Calculated properties

crystal & symmetry & system & functional & remark & result & measured \\
\hline
AgAl intermetallic & #221 & at the lattice parameters of AgIn & GGA-PBEsol & - & density of states N(E) averaged over approximately E$_F$ ± 0.2 eV 0.453 states/eV per atom; avg. Fermi velocity v$_F$ 10.18 10⁵ m/s & - \\
neptunium ruthenium germanide (NpRu$_2$Ge$_2$) & #139 & - & r2SCAN meta-GGA & - & density of states N(E) averaged over approximately E$_F$ ± 0.2 eV 0.994 states/eV per atom; spin polarization near the Fermi level 60.12 %; maximum spin magnetic moment on a single atom 3.763 μB & - \\
titanium vanadium silicide (Ti$_2$VSi$_3$) & #38 & +1% (010) biaxial strain & LAK & - & density of states N(E) averaged over approximately E$_F$ ± 0.2 eV 0.497 states/eV per atom & - \\
corundum-type V$_2$O$_3$ & - & at 6 GPa & r2SCAN meta-GGA & - & density of states N(E) averaged over approximately E$_F$ ± 0.2 eV 0.534 states/eV per atom; spin polarization near the Fermi level 100 %; maximum spin magnetic moment on a single atom 1.899 μB & V2O3 (R-3c) at ambient pressure: ordered moment = 1.2 μB (for V) \\
rock-salt InP & #225 & +0.8% [110] uniaxial strain & GAM & - & density of states N(E) averaged over approximately E$_F$ ± 0.2 eV 0.586 states/eV per atom; avg. Fermi velocity v$_F$ 5.975 10⁵ m/s; energy relative to the unstrained structure 0.473 meV atom⁻¹; uniaxial normal stress (compression negative) 0.769 GPa & - \\
NiRhPdGa & F-43m & +2% biaxial strain in the (001) plane, other dimensions held & DFT-LDA & - & density of states N(E) averaged over approximately E$_F$ ± 0.2 eV 1.219 states/eV per atom; avg. Fermi velocity v$_F$ 1.610 10⁵ m/s; spin polarization near the Fermi level -54.90 %; maximum spin magnetic moment on a single atom 0.501 μB; energy relative to the unstrained structure 13.39 meV atom⁻¹; average in-plane normal stress (+ tensile, − compressive) 8.522 GPa & - \\
NbSi3C4 & Amm2 & at 6 GPa & r2SCAN meta-GGA & - & density of states N(E) averaged over approximately E$_F$ ± 0.2 eV 0.267 states/eV per atom & - \\
SnTaMoS6 & P3m1 & at 3 GPa & r²SCAN+rVV10 & - & density of states N(E) averaged over approximately E$_F$ ± 0.2 eV 0.316 states/eV per atom & - \\
calcium iron tin carbide (Ca$_2$Fe$_2$Sn$_2$C) & #12 & - & r2SCAN meta-GGA & - & density of states N(E) averaged over approximately E$_F$ ± 0.2 eV 0.492 states/eV per atom & - \\
titanium niobium nitride (TiNbN) & #129 & at the lattice parameters of ZrNbN & mBEEF & - & density of states N(E) averaged over approximately E$_F$ ± 0.2 eV 0.488 states/eV per atom & - \\
cesium potassium vanadium chloride (Cs$_2$KVCl$_6$) & #225 & - & GGA-PBEsol & doubtful: the average over energy may be far from the value at the Fermi level itself, and can even change the other way & density of states N(E) averaged over approximately E$_F$ ± 0.2 eV 0.770 states/eV per atom & - \\
nickel cobalt germanide (NiCo$_4$Ge$_2$) & #166 & +1.5% biaxial strain in (0001), no Poisson relaxation & BEEF-vdW & - & density of states N(E) averaged over approximately E$_F$ ± 0.2 eV 0.946 states/eV per atom; spin polarization near the Fermi level -37.54 %; maximum spin magnetic moment on a single atom 0.675 μB & - \\
NbHf$_2$Se$_2$Te$_4$ & #156 & at the lattice parameters of NbMo$_2$Se$_2$Te$_4$ & optPBE-vdW & - & density of states N(E) averaged over approximately E$_F$ ± 0.2 eV 0.885 states/eV per atom & - \\
bcc V & - & +1.5% [111] uniaxial strain & DFT-LDA & - & density of states N(E) averaged over approximately E$_F$ ± 0.2 eV 1.716 states/eV per atom; avg. Fermi velocity v$_F$ 4.126 10⁵ m/s; energy relative to the unstrained structure 0.338 meV atom⁻¹; uniaxial normal stress (compression negative) 0.804 GPa & - \\
LaNiRhSn$_2$ intermetallic & #129 & -4.5% (001) biaxial strain & GGA-PBEsol & doubtful & density of states N(E) averaged over approximately E$_F$ ± 0.2 eV 0.560 states/eV per atom & - \\
Pd7Ge & Fm-3m & -1.2% biaxial strain in the (001) plane & optB88-vdW & - & density of states N(E) averaged over approximately E$_F$ ± 0.2 eV 1.289 states/eV per atom & - \\
Cu5Sn & R32 & - & DFT-LDA & - & density of states N(E) averaged over approximately E$_F$ ± 0.2 eV 0.283 states/eV per atom & - \\
Cr$_2$Ru intermetallic & #227 & at 1.5 GPa & GGA-PBEsol & - & density of states N(E) averaged over approximately E$_F$ ± 0.2 eV 0.760 states/eV per atom & - \\
WPt6Sn & P4/mmm & - & rSCAN & - & density of states N(E) averaged over approximately E$_F$ ± 0.2 eV 0.797 states/eV per atom & - \\
ScHfYTi$_5$ intermetallic & #38 & - & r2SCAN meta-GGA & - & density of states N(E) averaged over approximately E$_F$ ± 0.2 eV 0.868 states/eV per atom & - \\
ScNiAl$_2$ intermetallic & #63 & +2.4% [100] uniaxial strain & r2SCAN meta-GGA & - & density of states N(E) averaged over approximately E$_F$ ± 0.2 eV 0.421 states/eV per atom; energy relative to the unstrained structure 4.093 meV atom⁻¹; uniaxial normal stress (compression negative) 3.490 GPa & - \\
Ni3Pd3InSn & Pm & +2% biaxial strain in the (010) plane, other dimensions held & r2SCAN meta-GGA & - & density of states N(E) averaged over approximately E$_F$ ± 0.2 eV 0.748 states/eV per atom; energy relative to the unstrained structure 12.33 meV atom⁻¹; average in-plane normal stress (+ tensile, − compressive) 6.615 GPa & - \\
Ti5In4Ge & P4/mmm & - & HSEsol & - & density of states N(E) averaged over approximately E$_F$ ± 0.2 eV 0.432 states/eV per atom & - \\
LaPdSn2 & Cmcm & - & HSE06 hybrid DFT & doubtful: the k-mesh, or the interpolation on it, may be too coarse & density of states N(E) averaged over approximately E$_F$ ± 0.2 eV 0.365 states/eV per atom & - \\
Cu2RhCo4Ni & P4/mmm & on the lattice of Ir2RhCo4Ni & r2SCAN meta-GGA & - & density of states N(E) averaged over approximately E$_F$ ± 0.2 eV 0.907 states/eV per atom; spin polarization near the Fermi level -70.12 %; maximum spin magnetic moment on a single atom 2.088 μB; element-resolved orbital moment for the most magnetic element 0.091 μB & - \\
HfZr$_3$Ni$_2$Ge$_2$Si$_2$ & #8 & at 5 GPa & WC & - & density of states N(E) averaged over approximately E$_F$ ± 0.2 eV 0.570 states/eV per atom & - \\
HfTiS$_2$Se$_2$ & #164 & - & rev-vdW-DF2 & - & density of states N(E) averaged over approximately E$_F$ ± 0.2 eV 0.260 states/eV per atom & - \\
MgZrPdAg intermetallic & #216 & at the lattice parameters of MgZrPdZn & MS-B86bl & - & density of states N(E) averaged over approximately E$_F$ ± 0.2 eV 0.704 states/eV per atom; avg. Fermi velocity v$_F$ 4.390 10⁵ m/s & - \\
hafnium chromium nitride (HfCr$_3$N$_2$) & #99 & - & r²SCAN+SOC & doubtful & density of states N(E) averaged over approximately E$_F$ ± 0.2 eV 0.392 states/eV per atom; maximum spin magnetic moment on a single atom 2.923 μB; maximum on-site orbital magnetic moment (absolute value) 0.027 μB & - \\
Ni3AuIn2 & P6/mmm & -2.4% biaxial strain in the (0001) plane, other dimensions held & TPSS & - & density of states N(E) averaged over approximately E$_F$ ± 0.2 eV 0.772 states/eV per atom; energy relative to the unstrained structure 21.69 meV atom⁻¹; average in-plane normal stress (+ tensile, − compressive) -8.719 GPa & - \\
RuIrAg$_3$Al$_5$ intermetallic & #8 & - & HSE06 hybrid DFT & - & density of states N(E) averaged over approximately E$_F$ ± 0.2 eV 0.260 states/eV per atom & - \\
InPbSb & P63mc & - & GGA-PBEsol & - & density of states N(E) averaged over approximately E$_F$ ± 0.2 eV 0.404 states/eV per atom & - \\